Computed values

r2SCAN+SOC gives neutral Liᵢ in Sc₂AsSb (P6₃/mmc, #194) (32-atom cell) an electronic density of states near the Fermi level (within about 0.4 eV) of 0.293 states/eV per atom.